[r2SCAN meta-GGA] Cs2Mg5Pb3 (space group I4/mmm): shortest Mg–Pb distance = 2.96 Å, Mg–Mg nearest-neighbor distance = 3.14 Å, shortest Cs–Pb distance = 3.97 Å
[r2SCAN+rVV10 shifted to the HSE06 gap] Po2Se (space group P6_3mc): n_o(589 nm) = 6.71, refractive index n_c at 589 nm = 6.80
[HSE06 hybrid DFT] CaC2-type BaC2: calculated minimum direct band gap = 3.47 eV, calculated E_gap with SO coupling = 2.87 eV
[r2SCAN meta-GGA] Fe2Ni3 (space group C2/m): single-crystal elastic constant C46 = 3.4 GPa
[r2SCAN+rVV10] Cs3RbBr4 (space group Cmmm): conduction-band effective mass = 0.39 m_e
[r2SCAN+rVV10] Nd2(XeF2)5(AsF6)6 (space group C2/m) (remark: 4f levels left out): energy above the hull (EAH) = 0.0 meV/atom, ρ_calc = 3.90 g/cc, ΔE_f with SOC = -2.221 eV/atom
[r2SCAN meta-GGA] Ag4PaF10 (space group I4/m): site-resolved magnetic moment (Ag) = 0.18 μB
[r2SCAN+rVV10] Li2CaCeBr8 (space group P-1): m*_DOS (electrons) = 34 m_e, effective density of states for electrons at room temperature = 5e+21 cm^-3, E_CB2 − E_CB1 = 0.11 eV, hole effective mass m_p* = 4.4 m_e, m*_DOS,h = 7.6 m_e, N_V (300 K) = 5.3e+20 cm^-3
[r2SCAN meta-GGA] YNbO2(SeO3)2 (space group Cmce): energy above the hull (EAH) = 0.0 meV/atom, E_coh = 5.33 eV/atom, ρ_calc = 4.77 g/cc
[r2SCAN meta-GGA] HfZrZn (space group Fmmm): Im ε_inter at ħω = 0.5 eV = 90, Im ε_inter at ħω = 0.75 eV = 56, Im ε_inter at ħω = 1 eV = 52, Im ε_inter at ħω = 1.25 eV = 39, Im ε_inter at ħω = 1.5 eV = 31, Im ε_inter at ħω = 2 eV = 23
[r2SCAN meta-GGA] Ca3Zr2TaN6 (space group C2/m): volume-normalised absorption cross-section of a small spherical particle in water over 400–700 nm = 3.2 μm²/μm³, volume-normalised absorption cross-section of a small spherical particle in water over 700–1350 nm = 21 μm²/μm³
[r2SCAN meta-GGA] YCo2AsN (space group Cmcm): DOS(E_F) = 0.52 per eV per atom
[r2SCAN meta-GGA] RbBiO3 (space group R-3): volume per atom = 18.4 Å³ per atom
[HSE06 hybrid DFT] MnCl4 (space group P2/c): calculated minimum direct band gap = 1.75 eV
[r2SCAN meta-GGA] SrNi4C2 (space group Cmmm): CIELAB lightness L* = 73, color coordinate a* = 0.00, CIELAB b* = -4, C*_ab = 4
[r2SCAN meta-GGA] Pd2Pt2Cu (space group R-3m): average Bader charge of Pd = 0.00 e, average Bader charge of Pt = -0.19 e, average Bader charge of Cu = 0.37 e
[r2SCAN meta-GGA] LaAu2In (space group Pmmn): volume per atom = 23.5 Å³ per atom
[r2SCAN+rVV10] Rb2OsBr2Cl4 (space group Fmmm): antiferromagnetic transition temperature = 63 K, MFA critical temperature T_c = 84 K, T_CW = -84 K, width of the magnon spectrum = 22 meV, max. magnon speed = 16 km s⁻¹, magnon velocity (minimum) = 9.8 km s⁻¹
[r2SCAN meta-GGA] Ta3Fe8Pt (space group R3m): B_0 = 199 GPa
[HSE06 hybrid DFT] Fr2KTbI6 (space group Fm-3m) (remark: 4f levels left out): calculated minimum direct band gap = 4.34 eV, calculated E_gap with SO coupling = 4.09 eV, calculated minimum vertical band gap in the presence of SOC = 4.09 eV
[r2SCAN meta-GGA] PrPdIn (space group P-62m): number of electrons in occupied 5d states per Pr atom = 2.1, centre of gravity of the occupied Pr 5d states with respect to the Fermi energy = -2.14 eV, number of electrons in occupied 4d states per Pd atom = 9.3, centre of gravity of the occupied Pd 4d states with respect to the Fermi energy = -3.22 eV, number of electrons in occupied 5s states per In atom = 1.2, centre of gravity of the occupied In 5s states with respect to the Fermi energy = -5.62 eV
[r2SCAN meta-GGA] La10Au3As8O10 (space group I4/m): number of electrons in occupied 5d states per La atom = 1.3, centre of gravity of the occupied La 5d states with respect to the Fermi energy = -4.27 eV, number of electrons in occupied 4f states per La atom = 0.2, centre of gravity of the occupied La 4f states with respect to the Fermi energy = -3.51 eV, number of electrons in occupied 5d states per Au atom = 9.5, centre of gravity of the occupied Au 5d states with respect to the Fermi energy = -5.19 eV
[r2SCAN+rVV10] zinc-blende InBi: CIELAB lightness L* = 68, color coordinate a* = 3, CIELAB b* = 1, C*_ab = 3
[r2SCAN+rVV10] CsRb2InI4 (space group P2/m): calculated minimum vertical band gap in the presence of SOC = 3.21 eV